compound; space group; theory; result
Y3AgSnS7; P63; DFT-r2SCAN; "m_h (∥ ab) 2.5 m0; m_h* (∥ c) 1.9 m0"
Ba₃Zn₂In₃; Cmcm; DFT-r2SCAN; "interband ε_2 at 0.5 eV 63; interband ε_2 at 0.75 eV 26; interband ε_2 at 1 eV 22; interband ε_2 at 1.25 eV 22; interband ε_2 at 1.5 eV 19; interband ε_2 at 2 eV 19"
AgZrF₆; P-1; DFT-r2SCAN; mean Ag spin moment together with the spin it induces in its surroundings 1 μ_B
Y₂RhPt; Amm2; DFT-r2SCAN; "ω_p 4.15 eV; root-mean-square Fermi velocity 5.19 ×10⁵ m/s; figure of merit ρ_0λ 15.8 ×10⁻¹⁶ Ω m²; lowest Drude plasma frequency 3.49 eV; highest plasma frequency ω_p in any direction 4.57 eV; ρλ product along the best axis 13.6 ×10⁻¹⁶ Ω m²"